Simulation summary

According to hybrid DFT (HSE06), oxygen vacancy with incorporated fluorine near the interface between amorphous SiO2 and the amorphous InGaZnO4 beneath it (2.2 Å into the amorphous InGaZnO4 from interface 2) (remark: one site in one model; the defect moves or rebonds away from this site; an unsure charge correction; a lower structure may be missing; not checked against measurements) has a binding energy (positive if bound) relative to a free F atom (Fermi level at the VBM of amorphous InGaZnO4) of 2.06 eV, a binding energy (positive if bound) relative to a free F atom (Fermi level at mid-gap of amorphous InGaZnO4) of 3.37 eV and a binding energy (positive if bound) relative to a free F atom (Fermi level at the CBM of amorphous InGaZnO4) of 4.69 eV.
At the HISS level, tin substituting for gallium together with added fluorine near the amorphous Al2O3/amorphous InGaZnO4 interface (0.6 Å into the amorphous InGaZnO4 from interface 1) (remark: one site in one model; not checked against measurements) shows a binding energy (positive if bound) relative to a free F atom (Fermi level at mid-gap of amorphous InGaZnO4) of 1.18 eV and a binding energy (positive if bound) relative to a free F atom (Fermi level at the CBM of amorphous InGaZnO4) of 2.96 eV.
At the hybrid DFT (HSE06) level, oxygen vacancy with incorporated fluorine near the interface between amorphous Al2O3 and the amorphous InGaZn4O7 beneath it (1.9 Å into the amorphous Al2O3 from interface 1) (remark: one site in one model; a lower structure may be missing; not checked against measurements) shows a binding energy (positive if bound) relative to a free F atom (Fermi level at the VBM of amorphous InGaZn4O7) of 2.50 eV, a binding energy (positive if bound) relative to a free F atom (Fermi level at mid-gap of amorphous InGaZn4O7) of 3.74 eV and a binding energy (positive if bound) relative to a free F atom (Fermi level at the CBM of amorphous InGaZn4O7) of 4.98 eV.
At the DFT (r2SCAN) level, an undercoordinated Si site (three C neighbors, one dangling bond) to which F has been added near the boundary between SiO2 and 4H-SiC(1-100) (0.4 Å into the 4H-SiC from interface 2) (remark: one site in one model; the site was built around H, so may be tight; a lower structure may be missing; not checked against measurements) shows a binding energy (positive if bound) relative to a free F atom (Fermi level at the VBM of 4H-SiC) of 4.42 eV, a binding energy (positive if bound) relative to a free F atom (Fermi level at mid-gap of 4H-SiC) of 5.72 eV and a binding energy (positive if bound) relative to a free F atom (Fermi level at the CBM of 4H-SiC) of 6.23 eV.